With OFR2, we obtain for ordered Al0.5In0.5B2 [Pmmm] (m/n superlattice, m = 1, n = 1) a DOS near E_F (about ±0.4 eV) of 0.160 states/eV per atom. Calculations on Zr3Ta3Al2 [R32] with BEEF-vdW yield a formation enthalpy of -0.1 eV per atom. With PET-OMat-S (machine-learned potential), we obtain for CoPdB2 [P2_1/c] (m/n superlattice, m = 2, n = 2) a bulk modulus of 251 GPa. In the lab, Ag (Fm-3m) shows a shear modulus of 29 GPa (polycrystal, cast block, average over directions, torsion). In the lab, Ag (fcc, Fm-3m) shows a Young's modulus of 79 GPa. Calculations on 2H-silver with HSE06 yield a DOS near E_F (about ±0.4 eV) of 0.241 states/eV per atom, a G_Hill of 27.45 GPa, a Young's modulus (Voigt–Reuss–Hill average) of 74.61 GPa, an elastic stiffness coefficient c11 of 133.0 GPa, an elastic stiffness coefficient c12 of 79.62 GPa and an elastic stiffness coefficient c13 of 56.34 GPa. Calculations on MoRh2Ga [I4/mmm] with mBEEF yield a DOS near E_F (about ±0.4 eV) of 0.713 states/eV per atom. Calculations on WPd2Cd [R-3m] with PBEsol yield a bulk modulus of 186 GPa. Calculations on Hf2Zr2FeCoNi2 [Amm2] (m/n superlattice, m = 1, n = 1) with r2SCAN yield a mean bond length at the Fe site for 9-fold coordination of 2.665 Å. Calculations on RbKAgP [Ama2] with PET-OMat-S (machine-learned potential) yield a cell volume per atom of 31 Å³ per atom. Calculations on SrZn2Bi2 [I4/mmm] with HSE06 yield a calculated bandgap of 0.0 eV. Calculations on ordered CaHf0.5Ti0.5Sb2 [P2/m] (m/n superlattice, m = 1, n = 1) with SCAN yield a DOS near E_F (about ±0.4 eV) of 0.336 states/eV per atom. With sX-LDA, we obtain for PtPdSi [P4/nmm] a DOS near E_F (about ±0.4 eV) of 0.161 states/eV per atom. Calculations on AgAsSe [Pnma] with TASK yield a calculated bandgap of 0.0 eV.